Computed values

Within r2SCAN on HSE06 geometries, a Nb dopant on a Zr site complexed with a vacancy on the O sublattice (Nb_Zr–V_O) in baddeleyite (ZrO₂) (charge 0, spin 1/2, on the O site with 4 Zr at a mean 2.21 Å, about C1 symmetry, nucleus: Zr with 6 O at 2.04 to 2.25 Å, 3.46 Å from the atom with the most spin) (remark: not checked against measurements) is found to have a C_Q(⁹¹Zr) of -42.4 MHz.